Computed values

At the RPBE//r²SCAN+rVV10 level, the reaction SiHCl(g) → SiHCl* (addition to dangling bonds; the Si atom bridges the two sites) at two neighbouring top atoms (bare C and bare C) on otherwise H-covered 4H-SiC(000-1) (0.98 nm² cell) (remark: r2SCAN+rVV10 missed its lab check on barriers; a spin crossing wasn't calculated; the saddle may be that of another motion) shows an activation barrier (from the adsorbed state) of 0.05 eV, a transition-state energy (relative to the separated reactants) of -2.24 eV and a reverse barrier of 1.77 eV.